Computed values

Mg2Sn4Bi3As (Cm) by DFT (PBEsol) (remark: doubtful: the cell and its end members may not have kept one structure) → formation energy referenced to the Cmc21 phases of MgSn2As2 and MgSn2Bi2 23.45 meV atom⁻¹